Simulation summary

crystal & symmetry & method & electron effective mass m$_{n}$* (density of states) [m_0] & CB effective density of states at 300 K [cm⁻³] & gap to the next-higher conduction band in the same spin channel [eV] & effective mass of a hole (m*$_{h}$) [m_0] & hole density-of-states effective mass [m_0] & effective density of states for holes at T = 300 K [cm⁻³] \\
\hline
Na$_{3}$Cm$_{2}$(BO$_{3}$)$_{3}$ & No. 38 & r2SCAN meta-GGA & 0.55 & 1e+19 & 0.62 & 3.7 & 5.4 & 3.2e+20 \\